DFT results

According to MACE-MPA-0 (machine-learned potential), BiInS3 in #62 has a shear modulus (Hill average) of 13.48 GPa, a Young's modulus (Hill average) of 32.99 GPa, a highest zone-centre vibration of the computed cell of 317.1 cm⁻¹, a Poisson's ratio (Hill average) of 0.224, a longitudinal speed of sound in a polycrystal of 2.604 km/s and a transverse speed of sound in a polycrystal of 1.554 km/s.

According to PBEsol, TiMo2 in Cmmm has a lowest optical phonon at the zone centre (negative if imaginary) of 136.6 cm⁻¹.